1. reaction Ti(CH3)2Cp2(g) + 1/2 Si2H6(g) → TiSi(s) + 16/7 CpH(g) + 3/2 H2(g) + 4/7 CH4(g): ωB97M-V with measured sublimation enthalpies and rev-vdW-DF2's formation energy of the solid (remark: this method missed its lab check) reaction enthalpy at 298 K -0.10 eV
2. amorphous Si3N4 with 4.3 NH2 and 4.3 NH per nm², band of the symmetric N-H stretch of NH2 bonded to Si (2 modes per cell) at the reacting site before the step N-H* + Hf(NMe2)4 → N-Hf(NMe2)3* + HNMe2, 1.2 nm² cell: rev-vdW-DF2 (remark: one small patch, and a learned potential made the glass) mean length of the stretching bonds 1.022 Å
3. monoclinic HfO2 (P21/c), Ba on Hf's site next to a vacancy of O, on the O site with 3 Hf neighbours at a mean 2.08 Å, net spin 1 μB at charge +1 and 0 μB at charge 0: HISS (remark: one charge is never the lowest (negative U); this method missed its lab check) transition level above valence band (+1/0) 1.17 eV, transition level below conduction band (+1/0) 5.41 eV
4. Ru2Al3 (I4/mmm), W migration by the vacancy mechanism, on Ru's site, paired with a vacancy of Ru, rich limits set by the pure elements or spontaneous vacancies, ignoring other compounds: optB86b-vdW on r2SCAN geometries (remark: the same calculation in r2SCAN missed its lab check; an upper bound; diffusion in real samples may be far faster) activation energy of diffusion with equilibrium vacancies (Ru-rich) 5.26 eV, activation energy of diffusion with equilibrium vacancies (Al-rich) 3.59 eV
5. wurtzite gallium nitride (P6_3mc), fluorine–lithium defect pair (F_i–Li_Ga), N↑ − N↓ equivalent to 0 μB at q = +1 and 1 μB at q = 0: HISS (remark: the same atoms are lower as another defect; the spin is unsure; may be a broken-symmetry spin state; the carrier's state changes on the way, so the curve is extrapolated; from an extrapolated curve; such barriers missed their lab check, and real ones can be far lower) classical capture barrier from the configuration-coordinate curves (electron capture at charge +1) 1.65 eV
6. amorphous oxide of Ga and Zn in the atomic ratio 1:5, Zn atom (bonded to 4 O; 3.87 Å from the defect) at interstitial H (charge -1; as a hydroxyl; nearest metals Zn at 2.3 Å, Zn at 2.3 Å, Zn at 2.4 Å, Zn at 2.4 Å and Zn at 2.5 Å): HSE06 on r2SCAN geometries (remark: such values missed their lab check; a learned potential made the glass; it may ionize in a larger cell; metals trap two of the electrons, and in HSE06 such forms are almost never as stable as charge +1; includes a lasting rearrangement of the glass) quadrupole coupling C_Q of ⁶⁷Zn 30.8 MHz
7. Co on the Sc site at the coincidence interface between Al3Sc(111) and O-terminated α-quartz SiO2(0001), areal solute density 1/0.87 nm⁻², commensurate 3:4 surface cells, θ = 30°, ε(SiO2) = 1.7%, 1.7%: PBEsol (remark: not checked against measurements; an idealized interface, with no sites tried inside the SiO2; the partner has distorted; a lower structure may exist; the solute relaxes over 1 Å off that site) segregation energy from a substitutional site in bulk Al3Sc (negative if bound) (most stable site) -1.27 eV
8. near-interface H interstitial in the o-Hf0.5Zr0.5O2(100)/a-Al2O3 stack, d = 3.6 Å from interface 1 into a-Al2O3, bonding: 1 O (q = +1), 2 Al (q = -1): HSE06 (remark: one site in one model) net spin moment (charge state -1) 0.00 μB, length of the H atom's shortest bond, to Al (charge state -1) 1.580 Å, intrinsic atomic orbital (IAO) charge of the H atom (charge state -1) -0.29 e
9. O3 adsorbed on Ir(211) precovered with 9.1 O per nm², 1.09 nm² cell: optB88-vdW//rev-vdW-DF2 (remark: the same calculation in rev-vdW-DF2 missed its lab check on clean surfaces; the layer rearranges into a higher form than its reference, and a lower one may exist; an adsorbed state may be short-lived; it may split as it lands; the layer has a lower arrangement that the search missed; the search may have missed a lower arrangement of the layer) adsorption energy (negative if bound) -1.21 eV
10. OH-terminated 4H-SiC(0001), one OH per outermost Si atom, ordered monolayer of the aminosilane C10H12F5NSi (O-H* + R-SiMe2(NMe2) → O-SiMe2R* + HNMe2, R = pentafluorophenyl): rev-vdW-DF2 (remark: not checked against measurements; on the hexagonally stacked one of this polytype's two terraces; a small difference, which magnifies errors) reaction energy per added molecule (on going from 2.04 to 2.44 per nm², negative if favourable) 2.7 eV, reaction energy per added molecule (on going from 2.44 to 3.05 per nm², negative if favourable) 1.1 eV
11. scandium-doped ZrO2 in the polar Pca2_1 phase, Sc on 12.5% of cation sites with compensating V_O on 3.12% of O sites, (001) film, -2% biaxial strain, Zr28Sc4O62 SQS cell, single domain, axis 1 = long axis, axis 3 ∥ P (fluorite reference): r2SCAN (remark: not checked against measurements; the polar phase is strongly distorted) piezoelectric constant d33,f of a clamped film (along its normal) 3.91 pm/V
12. pristine Cu(111), C atom (in C11H10Co2O5; bonded to O and Co) of the adsorbed product of the step CCTBA → CO* + C11H10Co2O5* (CCTBA dissociates at its Co-C bond), surface coverage 1.14 nm⁻²: PBEsol ΔSCF on r2SCAN+rVV10 geometries (remark: not checked against measurements; the product may have lower forms) core-level C 1s binding-energy shift (relative to C bonded to O and Co in gaseous CCTBA, a mean over 6 such atoms, after adding the adsorbate-free surface's work function) -1.75 eV